PBEsol at r2SCAN's lattice run on 4H-SiC in P63mc, C on Si's site next to Ga on Si's site, 4H polytype, charge 0, Cs symmetry finished: bond length C-C (the shortest at the defect) = 1.611 Å
RPBE at r2SCAN's lattice run on cubic diamond (C), C_i, charge state +1, D2 point group, close to D2d finished: bond length C-C (the shortest at the defect) = 1.288 Å
r2SCAN+rVV10 run on adsorbate-free Co (0001) facet, C atom (bonded to 2 C and S, and to Co of the surface) of intact adsorbed PhSH, θ = 1.19 nm⁻² (remark: at best metastable, as a reacted form is lower) finished: bond length C-C = 1.44 Å, bond length C-S = 1.77 Å, bond length C-Co (to the surface) = 2.03 Å, height above the adsorbate-free surface's top heavy atom = 2.0 Å
r2SCAN+rVV10 run on clean NiAl(110), C atom (bonded to 2 C and O) of intact adsorbed phenol, θ = 1.08 nm⁻² finished: bond length C-C = 1.39 Å, bond length C-O = 1.40 Å, height above the adsorbate-free surface's top heavy atom = 2.9 Å